First-principles data

Ru$_2$CoNi$_3$ [P3m1] | PBEsol+SOC | density of states within about 0.2 eV of the Fermi energy: 1.540 states/eV per atom | largest on-site spin moment: 1.454 Bohr magnetons | max. abs. orbital moment on a single atom: 0.072 Bohr magnetons
Fr$_2$SnI$_4$, thin (100)-oriented layer, thickness ≈ 9 Å, indices referred to the ordered cell, Br substituted for the outermost I | HSE06 | calculated band gap E$_g$: 1.99 eV